Compound	Symmetry	System	Functional	Remark	Result
rhombohedral ZnFeLa₂O₆	R-3	neutral antisite Fe on the Zn sublattice, 40-atom cell	r2SCAN	doubtful	spin polarisation near the Fermi level 37.66 %; net spin moment of the cell 21.99 μB
tetragonal ZrS	P4/nmm	Zr-site Fe, 1 in 16	r2SCAN	-	spin polarisation near the Fermi level -0.23 %; largest spin moment on one atom 2.555 μB
L10 MnPt	-	Mn-site Nb, 1 in 16	HSE06	-	spin polarisation near the Fermi level -12.66 %; net spin moment of the cell 3.804 μB; largest spin moment on one atom 4.298 μB
tetragonal AuNiPd₂	P4/mmm	Au-site Li, 1 in 8	r2SCAN	doubtful: the average over energy may be far from the value at the Fermi level itself, and can even change the other way	spin polarisation near the Fermi level -61.20 %
β-AuTi₃	-	Ti-site Er, 1 in 24	SCAN+rVV10	-	spin polarisation near the Fermi level -1.86 %; net spin moment of the cell 3.163 μB; largest spin moment on one atom 3.065 μB
tetragonal Au₉MnMg₂	P4/mmm	neutral missing Au atom (site 1 of 4), 24-atom cell	HSE06	-	spin polarisation near the Fermi level -3.80 %; net spin moment of the cell 9.847 μB; largest spin moment on one atom 4.649 μB
SrPuO4	R-3m	-	r2SCAN	doubtful	spin polarisation near the Fermi level 99.98 %
Sc6IrCo5	Cmmm	(010) surface, 13.1 Å film	BEEF-vdW	doubtful	spin polarisation near the Fermi level -19.52 %